r²SCAN+rVV10 gives the reaction Ru(tmm)(CO)3 → Ru(tmm)(CO)2* + CO (Ru(tmm)(CO)3 = tricarbonyl(trimethylenemethane)ruthenium) on a-Si3N4 surface bearing 4.3 NH2 groups and 4.3 NH groups per nm² (in-plane cell area 1.16 nm²) (remark: one patch of a glass that a learned potential made; the slab has a lower form) an atoms-in-molecules (AIM) charge of the reacting N atom at the transition state of -1.52 e, an atoms-in-molecules (AIM) charge of the reacting Ru atom at the transition state of 0.88 e and an atoms-in-molecules (AIM) charge of the reacting C atom at the transition state of 1.07 e.